Simulation summary

Calculations on ScPtIn5 in P4/mmm with DFT (r2SCAN) yield a σ_abs/V for a small spherical nanoparticle in water at λ = 400–700 nm of 13 μm²/μm³ and a σ_abs/V for a small spherical nanoparticle in water at λ = 700–1350 nm of 4.6 μm²/μm³.

Calculations on SrCa2Pd in Cmcm with DFT (r2SCAN) yield a σ_abs/V for a small spherical nanoparticle in water at λ = 400–700 nm of 51 μm²/μm³ and a σ_abs/V for a small spherical nanoparticle in water at λ = 700–1350 nm of 6.2 μm²/μm³.

Calculations on La4ScSb5 in I4/mmm with r²SCAN+rVV10 yield a σ_abs/V for a small spherical nanoparticle in water at λ = 400–700 nm of 13 μm²/μm³ and a σ_abs/V for a small spherical nanoparticle in water at λ = 700–1350 nm of 4.8 μm²/μm³.

With r²SCAN+rVV10, we obtain for Sr4BiAs2 in I-42d a σ_abs/V for a small spherical nanoparticle in water at λ = 400–700 nm of 5.7 μm²/μm³ and a σ_abs/V for a small spherical nanoparticle in water at λ = 700–1350 nm of 11 μm²/μm³.

Calculations on LaBi2O4Te in P4/mmm with DFT (r2SCAN) yield a σ_abs/V for a small spherical nanoparticle in water at λ = 400–700 nm of 3.5 μm²/μm³ and a σ_abs/V for a small spherical nanoparticle in water at λ = 700–1350 nm of 17 μm²/μm³.

Calculations on Mg4Co7P6 in Im-3m with DFT (r2SCAN) yield a σ_abs/V for a small spherical nanoparticle in water at λ = 400–700 nm of 14 μm²/μm³ and a σ_abs/V for a small spherical nanoparticle in water at λ = 700–1350 nm of 3.4 μm²/μm³.

Calculations on Ir4SiP in P4/mmm with DFT (r2SCAN) yield a σ_abs/V for a small spherical nanoparticle in water at λ = 400–700 nm of 24 μm²/μm³ and a σ_abs/V for a small spherical nanoparticle in water at λ = 700–1350 nm of 1.7 μm²/μm³.

Calculations on Nb2N in Pnnm with DFT (r2SCAN) yield a σ_abs/V for a small spherical nanoparticle in water at λ = 400–700 nm of 13 μm²/μm³ and a σ_abs/V for a small spherical nanoparticle in water at λ = 700–1350 nm of 5.1 μm²/μm³.

Calculations on Pd4AuSn in C2/m with DFT (r2SCAN) yield a σ_abs/V for a small spherical nanoparticle in water at λ = 400–700 nm of 21 μm²/μm³ and a σ_abs/V for a small spherical nanoparticle in water at λ = 700–1350 nm of 4.8 μm²/μm³.

Calculations on MgAg7Al4 in P-3m1 with DFT (r2SCAN) yield a σ_abs/V for a small spherical nanoparticle in water at λ = 400–700 nm of 12 μm²/μm³ and a σ_abs/V for a small spherical nanoparticle in water at λ = 700–1350 nm of 5.8 μm²/μm³.

Calculations on SrAu4In in F-43m with DFT (r2SCAN) yield a σ_abs/V for a small spherical nanoparticle in water at λ = 400–700 nm of 22 μm²/μm³ and a σ_abs/V for a small spherical nanoparticle in water at λ = 700–1350 nm of 4.1 μm²/μm³.

Calculations on La2IrPdZn in P4/nmm with DFT (r2SCAN) yield a σ_abs/V for a small spherical nanoparticle in water at λ = 400–700 nm of 16 μm²/μm³ and a σ_abs/V for a small spherical nanoparticle in water at λ = 700–1350 nm of 5.2 μm²/μm³.

Calculations on La3Ga3Ge2 in Cmcm with DFT (r2SCAN) yield a σ_abs/V for a small spherical nanoparticle in water at λ = 400–700 nm of 13 μm²/μm³ and a σ_abs/V for a small spherical nanoparticle in water at λ = 700–1350 nm of 6.4 μm²/μm³.

Calculations on Y3MgRh2 in P4/mmm with DFT (r2SCAN) yield a σ_abs/V for a small spherical nanoparticle in water at λ = 400–700 nm of 23 μm²/μm³ and a σ_abs/V for a small spherical nanoparticle in water at λ = 700–1350 nm of 8.0 μm²/μm³.

Calculations on CaRh2Zn9 in I4_1/amd with DFT (r2SCAN) yield a σ_abs/V for a small spherical nanoparticle in water at λ = 400–700 nm of 18 μm²/μm³ and a σ_abs/V for a small spherical nanoparticle in water at λ = 700–1350 nm of 4.0 μm²/μm³.

Calculations on Ca2Pd2AgIn5 in P4/mbm with DFT (r2SCAN) yield a σ_abs/V for a small spherical nanoparticle in water at λ = 400–700 nm of 23 μm²/μm³ and a σ_abs/V for a small spherical nanoparticle in water at λ = 700–1350 nm of 3.4 μm²/μm³.

Calculations on Ra2AmIrO6 in Fm-3m with DFT (r2SCAN) yield a σ_abs/V for a small spherical nanoparticle in water at λ = 400–700 nm of 3.9 μm²/μm³ and a σ_abs/V for a small spherical nanoparticle in water at λ = 700–1350 nm of 32 μm²/μm³.

Calculations on Bi3Te in Pmm2 with r²SCAN+rVV10 yield a σ_abs/V for a small spherical nanoparticle in water at λ = 400–700 nm of 5.7 μm²/μm³ and a σ_abs/V for a small spherical nanoparticle in water at λ = 700–1350 nm of 0.94 μm²/μm³.

With r²SCAN+rVV10, we obtain for La4C2S in R-3m a σ_abs/V for a small spherical nanoparticle in water at λ = 400–700 nm of 20 μm²/μm³ and a σ_abs/V for a small spherical nanoparticle in water at λ = 700–1350 nm of 8.2 μm²/μm³.

Calculations on MoRuRhPt in Pmmm with DFT (r2SCAN) yield a σ_abs/V for a small spherical nanoparticle in water at λ = 400–700 nm of 6.5 μm²/μm³ and a σ_abs/V for a small spherical nanoparticle in water at λ = 700–1350 nm of 2.4 μm²/μm³.

With DFT (r2SCAN), we obtain for CrMnNiGa in F-43m a σ_abs/V for a small spherical nanoparticle in water at λ = 400–700 nm of 12 μm²/μm³ and a σ_abs/V for a small spherical nanoparticle in water at λ = 700–1350 nm of 4.7 μm²/μm³.

With DFT (r2SCAN), we obtain for Sr2CaGa2Ge2 in Immm a σ_abs/V for a small spherical nanoparticle in water at λ = 400–700 nm of 11 μm²/μm³ and a σ_abs/V for a small spherical nanoparticle in water at λ = 700–1350 nm of 4.3 μm²/μm³.

Calculations on V3Zn2N in P4132 with DFT (r2SCAN) yield a σ_abs/V for a small spherical nanoparticle in water at λ = 400–700 nm of 13 μm²/μm³ and a σ_abs/V for a small spherical nanoparticle in water at λ = 700–1350 nm of 4.0 μm²/μm³.

Calculations on NdRh3Si2 in Imma with DFT (r2SCAN) yield a σ_abs/V for a small spherical nanoparticle in water at λ = 400–700 nm of 16 μm²/μm³ and a σ_abs/V for a small spherical nanoparticle in water at λ = 700–1350 nm of 4.5 μm²/μm³.

With DFT (r2SCAN), we obtain for Au3GeBi in Imma a σ_abs/V for a small spherical nanoparticle in water at λ = 400–700 nm of 15 μm²/μm³ and a σ_abs/V for a small spherical nanoparticle in water at λ = 700–1350 nm of 4.1 μm²/μm³.

Calculations on Mg2HfSn in P4/mmm with DFT (r2SCAN) yield a σ_abs/V for a small spherical nanoparticle in water at λ = 400–700 nm of 15 μm²/μm³ and a σ_abs/V for a small spherical nanoparticle in water at λ = 700–1350 nm of 6.6 μm²/μm³.

With DFT (r2SCAN), we obtain for MgZrPtAu in F-43m a σ_abs/V for a small spherical nanoparticle in water at λ = 400–700 nm of 24 μm²/μm³ and a σ_abs/V for a small spherical nanoparticle in water at λ = 700–1350 nm of 6.9 μm²/μm³.

With DFT (r2SCAN), we obtain for In2Sn in I4/mmm a σ_abs/V for a small spherical nanoparticle in water at λ = 400–700 nm of 3.9 μm²/μm³ and a σ_abs/V for a small spherical nanoparticle in water at λ = 700–1350 nm of 1.0 μm²/μm³.

With DFT (r2SCAN), we obtain for Mg2PdPt5 in Pbam a σ_abs/V for a small spherical nanoparticle in water at λ = 400–700 nm of 15 μm²/μm³ and a σ_abs/V for a small spherical nanoparticle in water at λ = 700–1350 nm of 3.8 μm²/μm³.

With DFT (r2SCAN), we obtain for Ca2PdPt3As4 in P-4m2 a σ_abs/V for a small spherical nanoparticle in water at λ = 400–700 nm of 25 μm²/μm³ and a σ_abs/V for a small spherical nanoparticle in water at λ = 700–1350 nm of 5.3 μm²/μm³.

With DFT (r2SCAN), we obtain for Zr6SiTe2 in P-62m a σ_abs/V for a small spherical nanoparticle in water at λ = 400–700 nm of 16 μm²/μm³ and a σ_abs/V for a small spherical nanoparticle in water at λ = 700–1350 nm of 3.7 μm²/μm³.

Calculations on Nb12IrSn3 in Pmmm with DFT (r2SCAN) yield a σ_abs/V for a small spherical nanoparticle in water at λ = 400–700 nm of 12 μm²/μm³ and a σ_abs/V for a small spherical nanoparticle in water at λ = 700–1350 nm of 3.4 μm²/μm³.